First-principles data

| Crystal | Space group | Method | Result |
|---|---|---|---|
| CsPHSe3 | C2/m | r2SCAN+rVV10 shifted to the HSE06 gap | static index of refraction (electronic only) 2.31; electronic part of the relative permittivity (εel) 5.32; refractive index at a wavelength of 589 nm 2.47; optical birefringence (λ → ∞) 0.164; birefringence at a wavelength of 589 nm 0.171; photon energy at which the direct absorption coefficient reaches 1 μm⁻¹ 2.67 eV |
| SrHI | P4/nmm | r2SCAN+rVV10 shifted to the HSE06 gap | static index of refraction (electronic only) 2.02; electronic part of the relative permittivity (εel) 4.08; refractive index at a wavelength of 589 nm 2.08; optical birefringence (λ → ∞) 0.002; birefringence at a wavelength of 589 nm 0.012; Abbe number 23 |
| La2MgS4 | I-42d | r2SCAN shifted to the HSE06 gap | static index of refraction (electronic only) 2.53; electronic part of the relative permittivity (εel) 6.42; refractive index at a wavelength of 589 nm 2.69; optical birefringence (λ → ∞) 0.027; birefringence at a wavelength of 589 nm 0.033; Abbe number 12 |
| LiCrF4 | P21/c | r2SCAN+U shifted to the HSE06 gap | static index of refraction (electronic only) 1.53; electronic part of the relative permittivity (εel) 2.35; refractive index at a wavelength of 589 nm 1.55; optical birefringence (λ → ∞) 0.045; birefringence at a wavelength of 589 nm 0.047; Abbe number 62 |
| ScZrV2O6 | P1 | r2SCAN+U shifted to the HSE06 gap | static index of refraction (electronic only) 2.36; electronic part of the relative permittivity (εel) 5.56; refractive index at a wavelength of 589 nm 2.40; optical birefringence (λ → ∞) 0.276; birefringence at a wavelength of 589 nm 2.396; photon energy at which the direct absorption coefficient reaches 1 μm⁻¹ 1.80 eV |
| Ge3(PO4)F3 | R3 | r2SCAN shifted to the HSE06 gap | static index of refraction (electronic only) 1.73; electronic part of the relative permittivity (εel) 3.00; refractive index at a wavelength of 589 nm 1.77; optical birefringence (λ → ∞) 0.005; birefringence at a wavelength of 589 nm 0.002; Abbe number 31 |
| C8H13N3O5 | P21 | r2SCAN+rVV10 shifted to the HSE06 gap | static index of refraction (electronic only) 1.61; electronic part of the relative permittivity (εel) 2.59; refractive index at a wavelength of 589 nm 1.63; optical birefringence (λ → ∞) 0.071; birefringence at a wavelength of 589 nm 0.075; Abbe number 56 |
| CsAu2SbSe4 | I222 | r2SCAN+rVV10 shifted to the HSE06 gap | static index of refraction (electronic only) 2.56; electronic part of the relative permittivity (εel) 6.54; refractive index at a wavelength of 589 nm 3.11; optical birefringence (λ → ∞) 0.277; birefringence at a wavelength of 589 nm 0.319; photon energy at which the direct absorption coefficient reaches 1 μm⁻¹ 2.11 eV |
| RbAg2Pb2F7 | Immm | r2SCAN shifted to the HSE06 gap | static index of refraction (electronic only) 1.77; electronic part of the relative permittivity (εel) 3.14; refractive index at a wavelength of 589 nm 1.81; optical birefringence (λ → ∞) 0.051; birefringence at a wavelength of 589 nm 0.060; Abbe number 26 |
| AgSbS3 | R-3 | r2SCAN+rVV10 shifted to the HSE06 gap | static index of refraction (electronic only) 3.09; electronic part of the relative permittivity (εel) 9.56; refractive index at a wavelength of 589 nm 3.68; optical birefringence (λ → ∞) 0.388; birefringence at a wavelength of 589 nm 0.407; photon energy at which the direct absorption coefficient reaches 1 μm⁻¹ 1.11 eV |
| Cs3RbMn2Br8 | P-3m1 | r2SCAN+U+rVV10 shifted to the HSE06 gap | static index of refraction (electronic only) 1.67; electronic part of the relative permittivity (εel) 2.80; refractive index at a wavelength of 589 nm 1.70; optical birefringence (λ → ∞) 0.044; birefringence at a wavelength of 589 nm 0.048; Abbe number 33 |
| RbPrIn2Br6 | R3 | r2SCAN+rVV10 shifted to the HSE06 gap | static index of refraction (electronic only) 1.97; electronic part of the relative permittivity (εel) 3.88; refractive index at a wavelength of 589 nm 2.06; optical birefringence (λ → ∞) 0.033; birefringence at a wavelength of 589 nm 0.042; Abbe number 15 |
| Cs2Pt3USe6 | Fmmm | r2SCAN+rVV10 shifted to the HSE06 gap | static index of refraction (electronic only) 2.60; electronic part of the relative permittivity (εel) 6.74; refractive index at a wavelength of 589 nm 2.82; optical birefringence (λ → ∞) 0.221; birefringence at a wavelength of 589 nm 0.309; photon energy at which the direct absorption coefficient reaches 1 μm⁻¹ 1.82 eV |
| TlSrNpBr6 | P-31c | r2SCAN+rVV10 shifted to the HSE06 gap | static index of refraction (electronic only) 1.78; electronic part of the relative permittivity (εel) 3.16; refractive index at a wavelength of 589 nm 1.81; optical birefringence (λ → ∞) 0.042; birefringence at a wavelength of 589 nm 0.048; Abbe number 33 |
| PtGe2Te2Se2 | C2/m | r2SCAN+rVV10 shifted to the HSE06 gap | static index of refraction (electronic only) 4.33; electronic part of the relative permittivity (εel) 18.8; refractive index at a wavelength of 589 nm 4.80; optical birefringence (λ → ∞) 1.352; birefringence at a wavelength of 589 nm 0.796; photon energy at which the direct absorption coefficient reaches 1 μm⁻¹ 0.57 eV |
| KCr3Te3 | P63/m | r2SCAN shifted to the HSE06 gap | static index of refraction (electronic only) 3.06; electronic part of the relative permittivity (εel) 9.38; refractive index at a wavelength of 589 nm 2.88; optical birefringence (λ → ∞) 0.391; birefringence at a wavelength of 589 nm 0.336; photon energy at which the direct absorption coefficient reaches 1 μm⁻¹ 1.17 eV |
| Ba2AcUO6 | P21/c | r2SCAN+U shifted to the HSE06 gap | static index of refraction (electronic only) 1.96; electronic part of the relative permittivity (εel) 3.86; refractive index at a wavelength of 589 nm 2.00; optical birefringence (λ → ∞) 0.019; birefringence at a wavelength of 589 nm 0.021; Abbe number 38 |
| Na4Si2S5 | P-1 | r2SCAN shifted to the HSE06 gap | static index of refraction (electronic only) 2.06; electronic part of the relative permittivity (εel) 4.25; refractive index at a wavelength of 589 nm 2.14; optical birefringence (λ → ∞) 0.116; birefringence at a wavelength of 589 nm 0.132; Abbe number 20 |
| K2BaBe2F8 | R-3m | r2SCAN shifted to the HSE06 gap | static index of refraction (electronic only) 1.43; electronic part of the relative permittivity (εel) 2.06; refractive index at a wavelength of 589 nm 1.44; optical birefringence (λ → ∞) 0.006; birefringence at a wavelength of 589 nm 0.006; Abbe number 120 |
| C20H16Cu2N4O21V8 | P-1 | r2SCAN+rVV10 shifted to the HSE06 gap | static index of refraction (electronic only) 2.04; electronic part of the relative permittivity (εel) 4.17; refractive index at a wavelength of 589 nm 2.36; optical birefringence (λ → ∞) 0.268; birefringence at a wavelength of 589 nm 0.898; photon energy at which the direct absorption coefficient reaches 1 μm⁻¹ 2.02 eV |
| Ba2CaCr2F14 | P2/c | r2SCAN+U shifted to the HSE06 gap | static index of refraction (electronic only) 1.57; electronic part of the relative permittivity (εel) 2.47; refractive index at a wavelength of 589 nm 1.60; optical birefringence (λ → ∞) 0.056; birefringence at a wavelength of 589 nm 0.066; Abbe number 25 |
| ordered Ba2AsBr0.5Cl0.5 | P2/m | r2SCAN+rVV10 shifted to the HSE06 gap | static index of refraction (electronic only) 2.37; electronic part of the relative permittivity (εel) 5.64; refractive index at a wavelength of 589 nm 2.72; optical birefringence (λ → ∞) 0.020; birefringence at a wavelength of 589 nm 0.005; photon energy at which the direct absorption coefficient reaches 1 μm⁻¹ 1.75 eV |
| Fr3Pt2O4 | Cmcm | r2SCAN shifted to the HSE06 gap | static index of refraction (electronic only) 2.80; electronic part of the relative permittivity (εel) 7.85; refractive index at a wavelength of 589 nm 1.46; optical birefringence (λ → ∞) 1.774; birefringence at a wavelength of 589 nm 2.167; photon energy at which the direct absorption coefficient reaches 1 μm⁻¹ 1.05 eV |
| K3LiU3S8 | R-3m | r2SCAN+rVV10 shifted to the HSE06 gap | static index of refraction (electronic only) 2.29; electronic part of the relative permittivity (εel) 5.26; refractive index at a wavelength of 589 nm 2.69; optical birefringence (λ → ∞) 0.425; birefringence at a wavelength of 589 nm 0.884; photon energy at which the direct absorption coefficient reaches 1 μm⁻¹ 2.38 eV |
| LiMn2SbO6 | R3 | r2SCAN+U shifted to the HSE06 gap | static index of refraction (electronic only) 2.37; electronic part of the relative permittivity (εel) 5.62; refractive index at a wavelength of 589 nm 3.38; optical birefringence (λ → ∞) 0.060; birefringence at a wavelength of 589 nm 0.340; photon energy at which the direct absorption coefficient reaches 1 μm⁻¹ 2.04 eV |
| Li2MnIrO6 | C2 | r2SCAN+U shifted to the HSE06 gap | static index of refraction (electronic only) 2.53; electronic part of the relative permittivity (εel) 6.38; refractive index at a wavelength of 589 nm 2.94; optical birefringence (λ → ∞) 0.286; birefringence at a wavelength of 589 nm 0.231; photon energy at which the direct absorption coefficient reaches 1 μm⁻¹ 1.97 eV |
| Ca2Mo3O8 | P-1 | r2SCAN+U shifted to the HSE06 gap | static index of refraction (electronic only) 2.17; electronic part of the relative permittivity (εel) 4.71; refractive index at a wavelength of 589 nm 2.34; optical birefringence (λ → ∞) 0.270; birefringence at a wavelength of 589 nm 0.553; photon energy at which the direct absorption coefficient reaches 1 μm⁻¹ 1.94 eV |
| TlMnScBr6 | P-31c | r2SCAN+U+rVV10 shifted to the HSE06 gap | static index of refraction (electronic only) 1.96; electronic part of the relative permittivity (εel) 3.84; refractive index at a wavelength of 589 nm 2.03; optical birefringence (λ → ∞) 0.003; birefringence at a wavelength of 589 nm 0.005; Abbe number 19 |
| NiTi2O2(PO4)2 | P21/c | r2SCAN+U shifted to the HSE06 gap | static index of refraction (electronic only) 1.91; electronic part of the relative permittivity (εel) 3.64; refractive index at a wavelength of 589 nm 1.95; optical birefringence (λ → ∞) 0.183; birefringence at a wavelength of 589 nm 0.207; Abbe number 28 |
| KHfS3 | C2/c | r2SCAN+rVV10 shifted to the HSE06 gap | static index of refraction (electronic only) 2.27; electronic part of the relative permittivity (εel) 5.16; refractive index at a wavelength of 589 nm 2.43; optical birefringence (λ → ∞) 0.175; birefringence at a wavelength of 589 nm 0.258; photon energy at which the direct absorption coefficient reaches 1 μm⁻¹ 2.76 eV |
| LaMnSe3 | P21/c | r2SCAN+rVV10 shifted to the HSE06 gap | static index of refraction (electronic only) 4.18; electronic part of the relative permittivity (εel) 17.5; refractive index at a wavelength of 589 nm 2.79; optical birefringence (λ → ∞) 1.607; birefringence at a wavelength of 589 nm 0.690; photon energy at which the direct absorption coefficient reaches 1 μm⁻¹ 0.45 eV |
| CaSO3 | P21/c | r2SCAN shifted to the HSE06 gap | static index of refraction (electronic only) 1.74; electronic part of the relative permittivity (εel) 3.04; refractive index at a wavelength of 589 nm 1.76; optical birefringence (λ → ∞) 0.109; birefringence at a wavelength of 589 nm 0.114; Abbe number 54 |